First-principles data

Formula; Case; Method; Remark; ΔE_el(separated reactants → product complex) [kJ mol⁻¹]
the aqueous cleavage of the Si-Sb bond of SiH2(OH)-SbH2 (a cluster model of antimony-doped silicon) by HF2⁻ with NH4⁺; 3 further explicit waters, etchant at 1 mol/L, its parts already together, associative path; ωB97M-V/SMD//B3LYP-D4; this method missed its lab check; -133.5